Within EAM (force field), Ti$_2$TaMoNi$_2$ in P4mm, no. 99 (remark: doubtful: it relaxed to a cell whose proportions differ from the given one's by over 8%) is found to have a compression modulus of 142 GPa.
TlMnF$_6$ in R$\bar{3}$, no. 148 was studied in GGA-PBEsol, where its compression modulus equals 6 GPa.
Mo$_4$Ag in I4/m, no. 87 was studied in GGA-PBEsol, where its compression modulus equals 235 GPa.
Within GFN1-xTB (tight binding), Ir7Sn in Fm-3m is found to have a compression modulus of 228 GPa.
Within EAM (force field), MoNi$_5$ in P$\bar{6}$2m, no. 189 is found to have a compression modulus of 151 GPa.
Within MACE-MPA-0 (machine-learned potential), EuCu$_2$Ga$_2$ in P4/nmm, no. 129 is found to have a compression modulus of 65 GPa.
LaYNi4Ga2 in P-6m2 was studied in HSE12s, where its compression modulus equals 95 GPa.
Within SevenNet-0 (machine-learned potential), WAs$_4$ in C2/c, no. 15 (remark: doubtful: it relaxed to a cell whose proportions differ from the given one's by over 8%) is found to have a compression modulus of 93 GPa.
Pd$_2$CuSn in P4/mmm, no. 123 was studied in r²SCAN, where its compression modulus equals 156 GPa.
Within SevenNet-0 (machine-learned potential), Ba$_2$ZrGeO$_6$ in P4/mmm, no. 123 is found to have a compression modulus of 153 GPa.
Within MACE-MPA-0 (machine-learned potential), Ag$_2$CuAsO$_4$ in P1, no. 1 is found to have a compression modulus of 58 GPa.
Within r²SCAN, Rb$_3$CoH$_6$ in Fm$\bar{3}$m, no. 225 is found to have a compression modulus of 26 GPa.
WMnFeGa in P$\bar{4}$3m, no. 215 was studied in MACE-MPA-0 (machine-learned potential), where its compression modulus equals 171 GPa.
Mg$_6$PbO$_8$ in Fm$\bar{3}$m, no. 225 was studied in vdW-DF-cx, where its compression modulus equals 120 GPa.
Within PET-MAD-S 1.6 (machine-learned potential), V$_3$NbAl$_2$N$_2$ in P3m1, no. 156 is found to have a compression modulus of 160 GPa.
Within GGA-PBEsol, Au2ZnIn3 in Pn-3m is found to have a compression modulus of 81 GPa.
Experiment gives Nb (Im-3m) a bulk modulus of 170.2 GPa (298 K, isothermal). Within SevenNet-l3i5 (machine-learned potential), A15 niobium is found to have a compression modulus of 158 GPa.
Within r²SCAN, CsCaBi in P4/nmm, no. 129 (at 3 GPa) is found to have a compression modulus of 30 GPa.
InAlPSb in P-4m2 was studied in GGA-PBEsol, where its compression modulus equals 60 GPa.
Within GGA-PBEsol, VSn$_2$TaO$_8$ in Immm, no. 71 is found to have a compression modulus of 204 GPa.
Nb$_3$Zr$_2$W$_3$ in Immm, no. 71 (on the lattice of Nb3V2W3) was studied in PET-MAD-S 1.6 (machine-learned potential), where its compression modulus equals 213 GPa.
MgZrPd2 in P63/mmc was studied in GGA-PBEsol, where its compression modulus equals 132 GPa.
Ca$_3$AsBrCl$_2$ in P4/mmm, no. 123 (on the lattice of Ca3PBrCl2) was studied in GGA-PBEsol, where its compression modulus equals 46 GPa.
MnFe$_8$Pt$_3$Pd$_4$ in P4mm, no. 99 (on the lattice of MnFe8Co3Pd4) was studied in r²SCAN (remark: doubtful), where its compression modulus equals 252 GPa.